First-principles data

| Compound | Symmetry | System | Method | Remark | Result | measured |
|---|---|---|---|---|---|---|
| hexagonal Ru₂B₃ | P6₃/mmc, #194 | +2.25% shear, axes [112̄0] and [0001] | revTPSS | - | density of states within about 0.2 eV of the Fermi level 0.204 states/eV per atom | - |
| monoclinic Sc₄SiS₄ | Cc, #9 | - | r2SCAN | - | mean distance from the Sc site to its first shell of neighbours 2.828 Å | - |
| tetragonal CrCo₄Al₃ | P4/mmm, #123 | - | MACE-MPA-0 (machine-learned potential) | - | shear modulus (Hill average) 92.58 GPa; Young's modulus (Hill average) 236.9 GPa; elastic constant C11 262.0 GPa; elastic constant C12 113.9 GPa; elastic constant C13 156.0 GPa; elastic constant C33 236.4 GPa | - |
| rhombohedral Sc₂FeCo₃ | R3̄m, #166 | biaxially strained by +1.6% in the (0001) plane, cell otherwise fixed | PBEsol | - | mean distance to the nearest neighbour 2.504 Å; shortest distance from Fe to its first shell of neighbours 2.379 Å; longest distance from Fe to its first shell of neighbours 2.379 Å | - |
| hexagonal Zn₃S₂Se | P6₃mc, #186 | under 4 GPa pressure | evGW0@r2SCAN | - | computed band gap 3.43 eV | - |
| tetragonal Ba₂GaNbO₆ | P4/mmm, #123 | ε = -2.4% along [100], all other strain components zero | HSE06 | doubtful | hole mass (harmonic mean over directions) 1.441 m_e | - |
| ilmenite-type zinc metatitanate | R3̄, #148 | ε = +1% along [0001], all other strain components zero | DD-RSH-CAM | - | computed band gap 5.98 eV | unstrained ZnTiO3 (R-3): band gap 3.1 eV |
| rhombohedral Co₄Al₃Si | R3, #146 | - | PET-OMat-S (machine-learned potential) | - | volume 11.7 Å³ per atom | - |
| orthorhombic PtSiCSn | Pmm2, #25 | - | TPSS | doubtful: it includes the strain energy of another functional's geometry | formation energy 0.17 eV per atom | - |
| beta-cristobalite silicon(IV) oxide | I4̄2d, #122 | - | DD-r2SCANH | - | computed band gap 10.57 eV | SiO2 (phase not stated): band gap 9.0 eV (indirect) |
| tetragonal Sc₄WMn₅ | P4/mmm, #123 | without spin polarization | r2SCAN | - | density of states within about 0.4 eV of the Fermi level 1.776 states/eV per atom; energy relative to the ferromagnetic start 834.2 meV per Mn atom | - |
| BiGaCl6 | R-3 | - | HSE06 | - | elastic constant C33 55.81 GPa; elastic constant C44 26.20 GPa; Poisson's ratio (Hill average) 0.212; longitudinal speed of sound in a polycrystal 3.441 km/s; transverse speed of sound in a polycrystal 2.081 km/s; elastic Debye temperature 232.7 K | - |
| CoFe8Pt3 | P2/m | - | PBEsol+DMFT | - | largest lasting moment of a d shell in the paramagnet 2.116 μB; largest instantaneous moment of a d shell 2.552 μB | - |
| triclinic Cr₄Al₁₁ | P1̄, #2 | +2.4% uniaxial deformation along [100] | PBEsol+DMFT | - | computed band gap 0.00 eV | - |
| tetragonal Cd₂GeSiN₄ | I4̄, #82 | - | PET-OMAD-S (machine-learned potential) | - | volume 12.4 Å³ per atom | - |
| rhombohedral CaSiF₆ (calcium silicofluoride) | R3̄, #148 | - | sX-LDA | - | onset of strong absorption (10 per μm) 11.27 eV; reflectance at 589 nm 2.141 %; refractive index at 589 nm 1.343; extinction coefficient at 589 nm 0.000; refractive index at 193 nm 1.384; extinction coefficient at 193 nm 0.000 | - |
| tetragonal PtPd₃Ni₄ | I4/mmm, #139 | +1.5% (001) biaxial strain | SevenNet-l3i5 (machine-learned potential) | - | volume 13.5 Å³ per atom | - |
| orthorhombic TaHf₂Cr₄Mo | Pmmm, #47 | - | LAK | doubtful: it includes the strain energy of another functional's geometry | formation energy 0.66 eV per atom | - |
| Zn4Te2SSe | Cm | - | sX-LDA | - | electron effective mass 0.17 electron masses | - |
| tetragonal BaAuZn₂Ga | I4mm, #107 | - | r2SCAN | - | bulk modulus 60 GPa | - |
| CaAu2Sn7 | I4/mmm | - | r2SCAN+SOC | - | density of states within about 0.2 eV of the Fermi level 0.436 states/eV per atom | - |
| trigonal SrZnS₂O₈ | P3̄, #147 | - | MACE-MPA-0 (machine-learned potential) | - | elastic constant C44 19.90 GPa; Poisson's ratio (Hill average) 0.237; longitudinal speed of sound in a polycrystal 4.311 km/s; transverse speed of sound in a polycrystal 2.531 km/s; elastic Debye temperature 353.1 K | - |
| tetragonal Zr₃Ru₂Pt | P4/mmm, #123 | biaxially strained by +3% in the (001) plane, cell otherwise fixed | PET-OMat-S (machine-learned potential) | - | energy relative to the unstrained cell 35.74 meV/atom; mean in-plane stress, positive in tension 9.958 GPa | - |
| rhombohedral Cd₃Mg₂SSe₄ | R3m, #160 | - | r2SCAN | - | formation energy -1.04 eV per atom | - |
| hexagonal CaZnOTe | P6₃mc, #186 | - | MACE-MPA-0 (machine-learned potential) | - | volume 21.9 Å³ per atom | - |
| rhombohedral SnCd₄Te₅ | R3m, #160 | - | PBEsol | - | electron effective mass 0.14 electron masses | - |
| monoclinic Au₂Te₂Se | C2/m, #12 | - | HSE06 | doubtful: the cells may differ in a second way, such as a distortion that only some of them made, so their differences needn't come from the stated change | density of states within about 0.2 eV of the Fermi level 0.416 states/eV per atom | - |
| rhombohedral NiCu₃Al₃ | R3m, #160 | - | r2SCAN | - | density of states within about 0.2 eV of the Fermi level 0.380 states/eV per atom | - |
| orthorhombic LiCoCl₃ | Cmc2₁, #36 | in the ferromagnetic phase | LDA | - | magnetic moment 0.60 μB per atom | - |
| B2NP | Pmn21 | - | HSE06 | - | volume 8.5 Å³ per atom | - |
| cubic HfFe₂Al | Fm3̄m, #225 | ε = +2% along [110], all other strain components zero | PBEsol+DMFT | - | largest lasting moment of a d shell in the paramagnet 0.492 μB; largest instantaneous moment of a d shell 1.735 μB; mass enhancement of the quasiparticles 1.595 | - |
| orthorhombic Ni₂GeSi | Pmc2₁, #26 | - | r2SCAN | doubtful: the k-mesh, or the interpolation on it, may be too coarse | density of states within about 0.2 eV of the Fermi level 0.280 states/eV per atom | - |